Calculated properties

purple plague (AuAl2) in No. 225 by PBEsol → DOS within ~0.2 eV of EF 0.305 states/eV per atom, average Fermi velocity 10.98 10⁵ m/s
NiTa3Si4 in No. 6, biaxially strained by -4.5% in the (001) plane, cell otherwise fixed by PBEsol (remark: doubtful: the average over energy may be far from the value at the Fermi level itself, and can even change the other way) → DOS within ~0.2 eV of EF 0.394 states/eV per atom